Computed values

Calculations on HfZr<sub>5</sub>N<sub>4</sub> (C2/m) with r²SCAN yield a density of 7.93 g/cm³, an energy above competing phases of 52 meV/atom, a cohesive energy of 6.97 eV/atom and a states at Fermi level of 0.49 per eV per atom.
Calculations on columbite-type SnO<sub>2</sub> with fully quasi-harmonic phonons in HSE06 (with r2SCAN's k-mesh correction) yield a mean linear thermal expansion at 300 K in the full quasi-harmonic approximation by HSE06 of 3.9 10⁻⁶/K. When SnO2 (tetragonal, P42/mnm) is measured, the linear thermal expansion coefficient is 4 10⁻⁶/K.
With r²SCAN, we obtain for NaSn (I4<sub>1</sub>/acd) a lattice thermal conductivity in its best direction at 300 K by the Boltzmann equation in r2SCAN of 0.43 W/(m K).
Calculations on Fe<sub>5</sub>B<sub>2</sub>(42-1) (C2/c) with r2SCAN+rVV10 yield a work function of 4.59 eV.